Computed values

tetragonal CaRu2GeAs (I4mm, no. 107), +1% biaxial strain in (100), no Poisson relaxation by r²SCAN → density of states within about 0.2 eV of the Fermi level 0.512 states/eV per atom, energy relative to the unstrained cell 2.775 meV/atom, mean in-plane stress, positive in tension 2.411 GPa
Cs2NaZnF6 (Fm-3m), at 16 GPa by HSE (remark: doubtful: the average over energy may be far from the value at the Fermi level itself, and can even change the other way) → density of states within about 0.2 eV of the Fermi level 0.829 states/eV per atom
tetragonal PtPd2Au (P4/mmm, no. 123) by EAM (force field) → lowest optical phonon at the zone centre (negative if imaginary) 95.55 cm⁻¹
Ag2AlBSe4 (I-4) by LDA → volume 20.7 Å³/atom